Formula; Symmetry; Functional; Density ρ [g cm⁻³]; E_hull (compound itself excluded from the hull) [meV atom⁻¹]; Crystal binding energy relative to isolated atoms [eV/atom]; Total density of states (TDOS) at EF [per eV per atom]
orthorhombic CoLuC2; Amm2; r2SCAN+rVV10; 9.59; -56; 6.65; 0.38